Calculated properties

According to HSE06 at r²SCAN's lattice, the Al_Si-F_O associate in sinoite (disilicon dinitride oxide) (C1-symmetric defect with net charge 0) has a mean separation of the defect's aluminum atom from 3 neighbouring nitrogen atoms of 1.790 Å and a d(F–Si) at the defect of 1.694 Å.